Simulation summary

r2SCAN+rVV10 gives hexafluorobutadiene adsorbed on hydroxylated wurtzite ZnO(0001), with 5.6 bridging OH per nm² (coverage 0.92 per nm², intact) (remark: the slab has an unscreened polarization field; a bond of the surface opens) a length of the shortest adsorbate-to-surface C-Zn bond of 2.03 Å, a length of the shortest adsorbate-to-surface C-O bond of 1.31 Å, a minimum H-bond length, surface O-H···F (H···acceptor distance) of 2.07 Å, a largest change in C-C bond length on adsorption of 0.194 Å and a maximum change in C–F bond length upon adsorption of 0.098 Å.